First-principles data

According to DFT-r2SCAN, In3AlGa2P2As4 [C222, orthorhombic] (remark: doubtful: it includes the strain energy of another functional's geometry) has a mixing energy relative to In3Ga3P2As4 and In3Al3P2As4 in the P2 structure of 4.135 meV per atom.